Computed values

Within r2SCAN+rVV10, the ligand transfer O* + COF2 → O-COF* + F*, which hands F to a top Hf atom (originally bonded to 6 O) on m-HfO2(-111), clean surface (1.31 nm² surface cell) is found to have a d_F-Hf (new bond, product) of 1.93 Å and a d_C-O (new bond, product) of 1.27 Å.